DFT results

Ac4Ir2I (space group R-3m, #166); r2SCAN+D4; interlayer sliding barrier 5.07 meV/Å^2; interlayer slip barrier (harder-to-shear interface if there are two) 5.07 meV/Å^2
LaMgGa3 (space group I-4m2, #119), H in an interstitial position (H_{i}); r2SCAN; H–host binding energy for a single guest atom -0.28 eV; relaxation volume Ω_rel of an interstitial hydrogen atom 3.4 Å^3; change in total cell magnetisation on addition of one hydrogen atom 0.00 μ_B
pyrophanite (MnTiO3) (space group R-3); r2SCAN0; net magnetization 0.00 Bohr magnetons per atom
Zr2Ni3Ga5 (space group Ibam); r2SCAN; volume per atom 15.1 Å³/atom
Ta4GeB (space group P4/nbm, #125); r2SCAN; formation energy -0.43 eV/atom
Ta5B6 (space group Cmmm, #65); PBEsol; G-modulus 228 GPa; Young's modulus E 548 GPa
P2-NaCoO2 (space group P63/mmc); r2SCAN, without spin-orbit coupling, over all directions; electron effective mass 1.27 m0
Ca3GaAs3 (space group Pnma); HSE06; calculated energy band gap 1.03 eV